First-principles data

With DFT (r2SCAN), we obtain for a (0001) slab of trigonal WMo2 (P-3m1, #164) (thickness t = 5.4 Å) a work function of 3.95 eV.